Calculated properties

Task: estimate the DD-PBE0 on HSE06 geometries result for B-site Si in hexagonal BN (at the measured lattice, charge 0, spin 1/2, about C3v symmetry, nucleus: B with 3 N at 1.43 to 1.46 Å, 2.63 Å from the atom with the most spin, mean of 6 alike).
Answer: ¹¹B isotropic HFCC -1.58 MHz, ¹¹B anisotropic hyperfine constant b (A∥ = a + 2b) -0.71 MHz, e²qQ/h for ¹¹B 3.70 MHz and spin-up minus spin-down electron count in the atom's Voronoi cell 0.008 electrons